[HSE] KBiSTe (Cm): energy relative to the R3m order with 33% unlike pairs = 74.33 meV/atom